Simulation summary

α-cristobalite SiO2(101) with 4.9 single silanols per nm², reaction O-GaMe2* + Me2NNH2 → O-GaMe(NHNMe2)* + CH4 (co-reactant's ligand exchange; following O-H* + GaMe3 → O-GaMe2* + CH4; the grafted Ga is bonded to one O and one OH of the surface), 1.63 nm² cell | r²SCAN+rVV10 (remark: not checked against measurements; includes a rearrangement of the surface) | pre-reaction adsorption energy (negative = energetically favorable) -1.29 eV
β-Si3N4(0001) with 6.0 NH2 and 6.0 NH per nm², etch step (*N)2(*NH)SiF + HCl(g) → (*N)2SiClF···*NH2 (HCl adding across the Si-N back bond (to *NH)), 1.50 nm² cell | ωB97M-V//r²SCAN+rVV10 (remark: not checked against measurements; a proton is already shared or passed in the adsorbed state) | adsorption energy of the reactant in the initial state, negative when bound -1.00 eV